Computed values

[PBEsol + Landauer transport] Ta at the Σ7 [0001] symmetric tilt grain boundary with (21-30) boundary plane in hcp Ru, sitting substitutionally on Ru positions, solute excess counted as 3.28 solute atoms per nm² (remark: the same calculation in r2SCAN missed its lab check on pure metals' clean boundaries; may not be converged): specific resistance added to the clean boundary's = 0.092 fΩ m², specific resistance = 0.671 fΩ m², mean electron reflection probability = 49.4 %, Landauer conductance per area = 0.7364 ×10¹⁵ S/m²
[r²SCAN + Landauer transport] Mg at the Σ3 (112)[1-10] symmetric tilt grain boundary in fcc Cu, substituting for Cu, 3.19 solute atoms per nm² (remark: this method missed its lab check on pure metals' clean boundaries; may not be converged): specific resistance added to the clean boundary's = 0.047 fΩ m², specific resistance = 0.152 fΩ m², mean electron reflection probability = 14.6 %, Landauer conductance per area = 0.9625 ×10¹⁵ S/m²
[PBEsol + Landauer transport] Co at the Σ11 (113)[1-10] STGB in fcc Rh, sitting substitutionally on Rh positions, solute excess counted as 8.35 solute atoms per nm² (remark: the same calculation in r2SCAN missed its lab check on pure metals' clean boundaries; what a magnetic solute adds depends strongly on the functional; may not be converged): specific resistance added to the clean boundary's = 0.147 fΩ m², specific resistance = 0.348 fΩ m², mean electron reflection probability = 44.9 %, Landauer conductance per area = 1.291 ×10¹⁵ S/m²
[PBEsol + Landauer transport] P impurity at the bcc Mo Σ9 (114)[1-10] symmetric tilt GB, sitting substitutionally on Mo positions, solute excess counted as 1.19 solute atoms per nm² (remark: the same calculation in r2SCAN missed its lab check on pure metals' clean boundaries; may not be converged): specific resistance added to the clean boundary's = -0.033 fΩ m², specific resistance = 0.806 fΩ m², mean electron reflection probability = 50.6 %, Landauer conductance per area = 0.6279 ×10¹⁵ S/m²
[PBEsol + Landauer transport] CsCl-type RuAl Σ3 (112)[1-10] symmetric tilt boundary with interstitial B, solute coverage 1.15 atoms/nm² (remark: the same calculation in r2SCAN missed its lab check on pure metals' clean boundaries; may not be converged): specific resistance added to the clean boundary's = 0.036 fΩ m², specific resistance = 0.658 fΩ m², mean electron reflection probability = 47.3 %, Landauer conductance per area = 0.7195 ×10¹⁵ S/m²
[LAK + Landauer transport] P-decorated Σ9 (221)[1-10] symmetric tilt grain boundary in fcc Ir, interstitial impurity, 2.25 impurity atoms per nm² (remark: the same calculation in r2SCAN missed its lab check on pure metals' clean boundaries; may not be converged): specific resistance added to the clean boundary's = 0.065 fΩ m², specific resistance = 0.739 fΩ m², mean electron reflection probability = 58.8 %, Landauer conductance per area = 0.7950 ×10¹⁵ S/m²
[r²SCAN + Landauer transport] Ag substituting for Si at the Σ11 (113)[1-10] symmetric tilt grain boundary in fluorite CoSi2, solute coverage 2.13 atoms/nm² (remark: this method missed its lab check on pure metals' clean boundaries; may not be converged): specific resistance added to the clean boundary's = -0.15 fΩ m², specific resistance = 1.84 fΩ m², mean electron reflection probability = 59.6 %, Landauer conductance per area = 0.3239 ×10¹⁵ S/m²
[PBEsol + Landauer transport] CsCl-type NiAl Σ3 (112)[1-10] symmetric tilt boundary with W replacing Ni, solute coverage 1.24 atoms/nm² (remark: the same calculation in r2SCAN missed its lab check on pure metals' clean boundaries; may not be converged): specific resistance added to the clean boundary's = 0.326 fΩ m², specific resistance = 0.607 fΩ m², mean electron reflection probability = 38.9 %, Landauer conductance per area = 0.6414 ×10¹⁵ S/m²